We ran RPBE on a (001) slab of SrLa4Pt4 (space group I4/m, tetragonal) (slab: large) and found that its DFT (RPBE) adsorption energy for H* is -0.07 eV, its ΔE_ads(CO) at the RPBE level is -0.708 eV and its H adsorption energy minus CO adsorption energy (RPBE) is 0.64 eV. When the (110) surface of Ti5Te4 (space group I4/m) is calculated with RPBE, the DFT (RPBE) adsorption energy for H* is 0.27 eV, the DFT (RPBE) adsorption energy for Cl* is -1.38 eV and the RPBE adsorption energy difference E_ads(H) − E_ads(Cl) is 1.65 eV. When a (110) slab of BaZn12 (space group I4/mmm, tetragonal) is calculated with RPBE (remark: relaxed again to a volume 9% larger than its try's), the DFT (RPBE) adsorption energy for H* is 0.10 eV, the ΔE_ads(OH) at the RPBE level is -0.40 eV and the H adsorption energy minus OH adsorption energy (RPBE) is 0.50 eV. When Pd13B2 (space group P-1, triclinic) is calculated with RPBE, the DFT (RPBE) adsorption energy for H* is -0.36 eV and the ΔE_ads(OH) at the RPBE level is -0.35 eV. We ran RPBE on a (001) slab of ZrCuZn5 (space group P4/mmm, tetragonal) and found that its DFT (RPBE) adsorption energy for H* is -0.11 eV, its ΔE_ads(OH) at the RPBE level is -0.37 eV and its H adsorption energy minus OH adsorption energy (RPBE) is 0.26 eV. We ran RPBE on the (102) surface of Ir2ZnSi (space group P4/mmm) and found that its DFT (RPBE) adsorption energy for H* is -0.55 eV, its ΔE_ads(OH) at the RPBE level is -0.18 eV and its H adsorption energy minus OH adsorption energy (RPBE) is -0.37 eV. When a (001) slab of Mn4Co5Ga (space group P4/mmm, tetragonal) is calculated with RPBE, the DFT (RPBE) adsorption energy for H* is -0.36 eV, the DFT (RPBE) adsorption energy for N* is -0.72 eV and the RPBE adsorption energy difference E_ads(H) − E_ads(N) is 0.37 eV. When the (10-14) surface of SmThN2 (space group R-3m) is calculated with RPBE, the DFT (RPBE) adsorption energy for H* is -0.10 eV. When a (110) slab of Pd3Te2 (space group Cmcm, orthorhombic) is calculated with RPBE, the DFT (RPBE) adsorption energy for H* is 0.02 eV, the DFT (RPBE) adsorption energy for S* is -0.263 eV and the RPBE adsorption energy difference E_ads(H) − E_ads(S) is 0.28 eV. When the (001) surface of Sr5Cd3 (space group I4/mcm) is calculated with RPBE, the DFT (RPBE) adsorption energy for H* is -0.46 eV. We ran RPBE on a (114) slab of Ti5In2Sb (space group I4/mmm, tetragonal) and found that its DFT (RPBE) adsorption energy for H* is -1.13 eV, its ΔE_ads(OH) at the RPBE level is -2.242 eV and its H adsorption energy minus OH adsorption energy (RPBE) is 1.12 eV. When the (010) surface of Cu2GeSe3 (space group Cc) is calculated with RPBE, the DFT (RPBE) adsorption energy for H* is -0.10 eV. When a (0001) slab of Bi2SeS2 (space group R-3m, rhombohedral) is calculated with RPBE, the DFT (RPBE) adsorption energy for H* is 0.96 eV. When Pd20Te7 (space group R-3, rhombohedral) is calculated with RPBE, the DFT (RPBE) adsorption energy for H* is -0.41 eV, the ΔE_ads(OOH) at the RPBE level is 3.912 eV and the H adsorption energy minus OOH adsorption energy (RPBE) is -4.32 eV. We ran RPBE on a (110) slab of NiZnAl4 (space group I4/mcm, tetragonal) (slab: large) and found that its DFT (RPBE) adsorption energy for H* is -0.32 eV, its DFT (RPBE) adsorption energy for N* is -0.79 eV and its RPBE adsorption energy difference E_ads(H) − E_ads(N) is 0.47 eV. We ran RPBE on a (001) slab of MgPd5Bi (space group P4/mmm, tetragonal) and found that its DFT (RPBE) adsorption energy for H* is -0.49 eV, its DFT (RPBE) adsorption energy for S* is -1.784 eV and its RPBE adsorption energy difference E_ads(H) − E_ads(S) is 1.30 eV.